Calculated properties

- Hf2Ta2Se7Te (Pm), neutral Se vacancy (site 3 of 7), 24-atom cell: HISS electronic DOS in a window of about ±0.4 eV centered on the Fermi energy 0.133 states/eV per atom
- FeCoNi2Pt4 (I4/mmm): MACE-MPA-0 (machine-learned potential) Debye temperature from elastic wave velocities 340.9 K